Calculated properties

Formula  System  Method  Remark  Intrinsic-atomic-orbital (IAO) charge of Si (ground state) [e]
nitrided SiO$_{2}$ on (110) silicon  Si atom (bonded to 3 O at 1.61 to 1.64 Å and 1 Si at 2.39 Å; 1.5 Å into the amorphous SiO2 from the interface) in a stack  HSE  one small model of the interface  1.49